Crystal  Space group  Theory  Magnetization M [Bohr magnetons per atom]
CaFeS2O8  C2/m  AM05+U+SOC  0.33